Computed values

wurtzite GaN, O substituting for N adjacent to F in an interstitial position (O_N–Fᵢ), charge +1, spin 1/2, about C1 symmetry, nucleus: Ga with 4 N at 1.95 to 1.96 Å, 2.7 Å from the atom with the most spin; r²SCAN on HSE06 geometries (remark: this charge is never the stable one; the isotropic part lacks core polarization; in a test radical the isotropic part was over 25% off the all-electron value); Fermi contact term for ⁶⁹Ga -25.5 MHz; anisotropic part (A∥ − a_iso)/2 of the ⁶⁹Ga hyperfine interaction 0.58 MHz